- ordered BaCoSi₀.₂₅Ge₀.₇₅ (#107), under biaxial strain of -0.5% in the (001) plane: N12 density of states N(E) averaged over approximately EF ± 0.4 eV 0.773 states/eV per atom, strain energy 0.434 meV atom⁻¹, mean in-plane stress σ∥ (positive = tensile) -0.467 GPa
- TiNiPt2AlGa (Pmm2), Pmm2 order with 50% unlike pairs: PBEsol density of states N(E) averaged over approximately EF ± 0.4 eV 0.658 states/eV per atom, energy per atom referenced to the Pmm2-ordered phase with 0% unlike pairs -5.650 meV atom⁻¹
- Hf₃Nb₄N₇ (#12): LDA density of states N(E) averaged over approximately EF ± 0.4 eV 0.245 states/eV per atom
- Hf₂MoCo₆Al₃ (#123): mBEEF density of states N(E) averaged over approximately EF ± 0.4 eV 0.363 states/eV per atom, spin polarisation near the Fermi level 45.44 %, max. atomic spin moment ms 1.373 μB
- Ba₃Ag₃Cd₂GaGe₆ (#22): PBEsol density of states N(E) averaged over approximately EF ± 0.4 eV 0.274 states/eV per atom
- Nb10Pb7 (P-31m), -2.4% biaxial strain in the (0001) plane: r2SCAN+SOC density of states N(E) averaged over approximately EF ± 0.4 eV 0.627 states/eV per atom, strain energy 13.40 meV atom⁻¹, mean in-plane stress σ∥ (positive = tensile) -4.075 GPa
- FeAlGe (#62): r2SCAN+SOC density of states N(E) averaged over approximately EF ± 0.4 eV 0.188 states/eV per atom, max. atomic spin moment ms 1.296 μB, maximum magnitude of the site-projected orbital moment 0.021 μB, energy difference ΔE with respect to the P4/nmm phase 49.18 meV atom⁻¹
- HfCo₂Sn (#221): WC (remark: doubtful) density of states N(E) averaged over approximately EF ± 0.4 eV 0.736 states/eV per atom
- TaCo6Ge5 (Cmmm): PBEsol density of states N(E) averaged over approximately EF ± 0.4 eV 0.857 states/eV per atom, spin polarisation near the Fermi level -14.92 %, max. atomic spin moment ms 0.455 μB
- Nb₄Mn₄Ni₄Tl₃Ga (#215), fixed Nb₄Mn₄Ni₄Al₃Ga cell: r²SCAN density of states N(E) averaged over approximately EF ± 0.4 eV 0.830 states/eV per atom
- Sr4Ni3PdIn4 (Pm): r²SCAN density of states N(E) averaged over approximately EF ± 0.4 eV 0.612 states/eV per atom
- Ir3Fe3Pt (Cmcm): r²SCAN density of states N(E) averaged over approximately EF ± 0.4 eV 0.855 states/eV per atom, max. atomic spin moment ms 3.185 μB
- Ta2Mo2S7Te (P3m1): SCAN+rVV10 density of states N(E) averaged over approximately EF ± 0.4 eV 0.353 states/eV per atom
- MgHfPtZn (#216): r²SCAN density of states N(E) averaged over approximately EF ± 0.4 eV 0.367 states/eV per atom
- ZrTaGaC (P3m1): vdW-DF-cx density of states N(E) averaged over approximately EF ± 0.4 eV 0.330 states/eV per atom
- Ag2CuInS4 (Fmm2): N12 density of states N(E) averaged over approximately EF ± 0.4 eV 0.656 states/eV per atom